{"compound": "interstitial hydrogen in low-density amorphous InGaZnO4 (5.53 g/cm³)", "system": "realization no. 5 of the 168-atom cell", "method": "HISS + transition-state theory with r2SCAN prefactors", "remark": "a learned potential made the glass; the activation energy is too high, to judge by measurements", "log10 of the defect's diffusivity in cm²/s (at 100 °C, Fermi level at the conduction band minimum, with trapping at charge -1)": -24.0, "log10 of the defect's diffusivity in cm²/s (at 200 °C, Fermi level at the conduction band minimum, with trapping at charge -1)": -19.1, "log10 of the defect's diffusivity in cm²/s (at 300 °C, Fermi level at the conduction band minimum, with trapping at charge -1)": -15.9, "log10 of the defect's diffusivity in cm²/s (at 400 °C, Fermi level at the conduction band minimum, with trapping at charge -1)": -13.7}